{"compound": "caesium carbonate", "space_group": "P2_1/c, #14", "system": "(1 1 -1) surface", "method": "r2SCAN+rVV10", "γ_surf [J m⁻²]": 0.34}
{"compound": "Sc4HfCo5", "space_group": "P4/mmm", "system": "ion: H, by: interstitial, directions: 1", "method": "r2SCAN (on a learned potential's structures, which DFT didn't relax again where its forces were small, with any size correction from that potential's own relaxations)", "lowest energy barrier for long-range migration of interstitial H [eV]": 0.84}
{"compound": "CNS2F5", "space_group": "P-1, #2", "method": "r2SCAN+rVV10", "E_form [eV/atom]": -1.07}
{"compound": "tetragonal yttrium pyrogermanate", "system": "carriers: electrons", "method": "HSE06", "HSE06 electron effective mass along the lightest direction [m_e]": 0.38, "HSE06 electron effective mass along the heaviest direction [m_e]": 0.52, "assured HSE06 electron DOS effective mass [m_e]": 0.46, "HSE06 Fermi surface complexity factor for electrons": 1, "assured HSE06 conduction-band complexity factor": 1, "HSE06 minimum direct CB1–CB2 splitting near the CBM [eV]": 1.1}
{"compound": "lutetium arsenate", "space_group": "I4_1/amd, #141", "method": "HSE06", "total magnetic moment per atom [μ_B/atom]": 0.00}
{"compound": "ordered Mg0.5Hg0.5Te", "space_group": "R3m, #160", "system": "(11-20) surface", "method": "the study of adsorption in HSE06 (starting from r2SCAN+rVV10's structures)", "HSE06 adsorption energy of CO [eV]": -0.36}
{"compound": "Cu6MnWSe8", "space_group": "P-4m2, #115", "method": "HSE06", "calculated energy band gap [eV]": 0.00}
{"compound": "Y3GaN2", "space_group": "P63/mmc", "method": "r2SCAN", "relative area of the {0001} form in the equilibrium morphology [%]": 2.3}
{"compound": "Ba3SnP3", "space_group": "P2_1/c, #14", "method": "the study of doping limits (r2SCAN+rVV10, against HSE06's band edges)", "p-type doping limit relative to the valence band maximum [eV]": -0.28}
{"compound": "orthorhombic lanthanum indate", "space_group": "Pnma, #62", "system": "(1 0 0) surface", "method": "r2SCAN", "remark": "about 0.4 eV less on a face of like energy", "electron affinity (semilocal DFT) [eV]": 2.60, "ionization potential (semilocal DFT) [eV]": 6.09}
{"compound": "SrLaNiRuO6", "space_group": "Pc, #7", "system": "(1 0 -2) surface", "method": "r2SCAN", "remark": "may be polar", "γ_surf [J m⁻²]": 1.37}
{"compound": "CoSbSe", "space_group": "P2/m, #10", "method": "r2SCAN", "max. atomic moment [Bohr magnetons]": 0.30, "magnetic polarization J [T]": 0.04, "absolute DOS spin polarization at E_F [%]": 14, "energy by which FM order is favored over the best competing order [meV per magnetic atom]": 5}
{"compound": "Ga15WSe40", "space_group": "P1, #1", "method": "r2SCAN+rVV10", "bulk modulus B [GPa]": 19}
{"compound": "defect chalcopyrite ZnGa2S4", "space_group": "I-4", "method": "HSE06", "calculated E_g^dir [eV]": 3.54, "bandgap calculated with spin–orbit coupling (SOC) [eV]": 3.51}
{"compound": "CuAsTe", "space_group": "Pnma, #62", "system": "(0 1 0) surface", "method": "r2SCAN", "vacuum work function [eV]": 5.02}
{"compound": "TlI-type tin(II) sulfide", "system": "gallium interstitial (Ga_{i})", "method": "r2SCAN+rVV10, against HSE06's band edges", "ionisation energy of the defect's deepest level with respect to the closer band edge [eV]": 0.24}
{"compound": "HfMnFe4", "space_group": "F-43m, #216", "method": "r2SCAN", "ρ [g/cm^3]": 9.48, "signed distance to the hull of all other phases (positive above) [meV atom⁻¹]": 0, "cohesive energy (E_coh) [eV/atom]": 4.86, "D(E_F) [per eV per atom]": 0.57}
{"compound": "TiVCu", "space_group": "P4/nmm", "method": "r2SCAN", "total magnetic moment per atom [μ_B/atom]": 0.00}
{"compound": "Ta4FeGa", "space_group": "P4/mcc, #124", "system": "temperature: 1600", "method": "PET-OMat, by classical dynamics at 300 K", "linear expansion coefficient α at room temperature from uMLIP molecular dynamics [ppm/K]": 9.4}
{"compound": "barium squarate", "space_group": "I4/mcm, #140", "method": "r2SCAN+rVV10", "ρ [g/cm^3]": 3.35, "signed distance to the hull of all other phases (positive above) [meV atom⁻¹]": 327, "cohesive energy (E_coh) [eV/atom]": 6.23}
{"compound": "FeCo3Al2", "space_group": "P4/mmm", "method": "r2SCAN", "shear modulus of elasticity [GPa]": 125, "Young's modulus [GPa]": 307}
{"compound": "Tl2Mo2TeO9", "space_group": "C2/c, #15", "method": "HSE06", "calculated E_g^dir [eV]": 3.33}
{"compound": "ZrMn6Sn6", "space_group": "P6/mmm, #191", "system": "(0001) surface", "method": "RPBE", "γ_surf [J m⁻²]": 0.86}
{"compound": "Ca5Si2N6", "space_group": "C2/c, #15", "method": "G0W0 from r2SCAN", "calculated difference between the direct and fundamental G0W0 band gaps without excitonic effects [eV]": 0.19}
{"compound": "CdMoN2", "space_group": "P6_3mc, #186", "method": "r2SCAN+rVV10", "E_form [eV/atom]": -0.25}
{"compound": "KZn4Sb3O12", "space_group": "R3, #146", "method": "r2SCAN", "E_form [eV/atom]": -1.68}
{"compound": "Zr5NbC6", "space_group": "C2/m, #12", "system": "dilute N solute", "method": "r2SCAN", "ΔH_sol(N on C site) [eV]": -2.74, "E_sol(N_C) at the solubility limit [eV]": 0.15, "relaxation volume of N on the C site [Å^3]": -1.5}
{"compound": "Mg4Zn12Te15Se", "space_group": "Cm, #8", "method": "HSEsol", "E_form [eV/atom]": -0.69}
{"compound": "TaW3B4", "space_group": "Pmm2", "method": "PBEsol", "shear modulus of elasticity [GPa]": 208, "Young's modulus [GPa]": 519}
{"compound": "Gd3In", "space_group": "Pm-3m", "method": "r2SCAN", "shear modulus of elasticity [GPa]": 32, "Young's modulus [GPa]": 79}
{"compound": "FeCoP", "space_group": "Pnma, #62", "method": "revTPSS", "calculated energy band gap [eV]": 0.00}
{"compound": "AgCuCdGeSe4", "space_group": "I-4", "method": "r2SCAN+rVV10", "calculated energy band gap [eV]": 0.13}